Ge2 Hf3 Si2 Ti1 (space group Fmmm, No. 69) / DFT (PBE) / average distance between Hf and its 12 nearest neighbours 2.959 angstrom